| Crystal | Space group | System | Functional | Remark | Result |
|---|---|---|---|---|---|
| Ta5Nb3 | P4/mmm, no. 123 | under biaxial strain of +0.75% in the (001) plane | DFT (r2SCAN) | - | density of electronic states g(E) within roughly 0.2 eV on either side of the Fermi level 1.399 states/eV per atom; average in-plane stress (tensile positive) 2.104 GPa |
| Mn4Pt5Ni | P4/mmm, no. 123 | pressure: 1.5 GPa | DFT (PBEsol) | doubtful | reflectivity R(λ = 589 nm) 58.60 %; n at 589 nm 2.915; k at 589 nm 3.583; n at 193 nm 1.479; k at 193 nm 1.900 |
| RhRu6 | R-3m | - | DFT (PBEsol) | without LO-TO splitting | maximum zone-center phonon frequency (no LO-TO splitting) 234 1/cm |
| Rb2AsGeH | P21/m, no. 11 | - | vdW-DF-cx | doubtful: it includes the strain energy of another functional's geometry | ΔEf -0.4 eV per atom |
| SrPbHgO2Cl2 | Cm, no. 8 | - | DFT (PBEsol) | - | calculated band gap 2.8 eV |
| BaLiBi | P63/mmc, no. 194 | - | DFT (LDA) | - | calculated band gap 0.6 eV |
| Sc2Ir | I4/mcm, no. 140 | - | PET-OMAD-S (machine-learned potential) | - | elastic stiffness coefficient c44 22.88 GPa; Poisson's ratio (Voigt–Reuss–Hill average) 0.351; longitudinal acoustic velocity (polycrystalline average) 4.326 km s⁻¹; isotropic aggregate VS 2.074 km s⁻¹; Debye temperature derived from elastic moduli 258.1 K |
| Eu2H3F | P-3m1, no. 164 | - | DFT (r2SCAN) | - | cell volume per atom 13 A^3/atom |